First-principles data

- β-Ga2O3 (C2/m) with Re on 4.17% of the Ga sites (1.6×10²¹ cm⁻³), periodic array of neutral dopants, site beside 6 O, at the undoped r2SCAN lattice, site symmetry m, no spin-orbit coupling: HSE06 on r2SCAN geometries (remark: not checked against measurements) calculated mean in-gap impurity-band position ⟨E_IB⟩ − E_VBM (minority spin) 4.04 eV, calculated bottom of the in-gap minority-spin impurity band, measured from the valence band maximum 3.97 eV, calculated highest energy of the dopant-induced gap band in the minority spin channel with respect to the VBM 4.08 eV, electron filling of the in-gap impurity band (minority spin) 100 %, Re contribution to the minority-spin impurity band in the band gap 83 %, contribution of the atoms neighboring Re to the minority-spin in-gap impurity band 7 %
- Si-substituted AlSb (F-43m, Al-site dopant fraction 6.25%, dopant concentration 1.1×10²¹ cm⁻³), periodic array of neutral dopants, at the undoped r2SCAN+rVV10 lattice, no spin-orbit coupling: TASK on r2SCAN geometries (remark: not checked against measurements) calculated mean in-gap impurity-band position ⟨E_IB⟩ − E_VBM (minority spin) 2.06 eV, calculated bottom of the in-gap minority-spin impurity band, measured from the valence band maximum 1.66 eV, calculated highest energy of the dopant-induced gap band in the minority spin channel with respect to the VBM 2.20 eV, electron filling of the in-gap impurity band (minority spin) 9 %, Si contribution to the minority-spin impurity band in the band gap 20 %, contribution of the atoms neighboring Si to the minority-spin in-gap impurity band 44 %